formula, symmetry, theory, remark, G_Hill [GPa], Hill Young's modulus E_H [GPa], Poisson's ratio (Voigt–Reuss–Hill average), longitudinal wave speed c_L in a polycrystal [km s⁻¹], shear sound speed (polycrystalline) [km s⁻¹], elastic Debye temperature θ_D [K]
platinum nickel silicide PtNi5Si3, "Amm2, orthorhombic", PET-OMat-S (machine-learned potential), doubtful: it relaxed to a cell whose proportions differ from the given one's by over 8%, 58.48, 159.0, 0.359, 5.496, 2.576, 377.2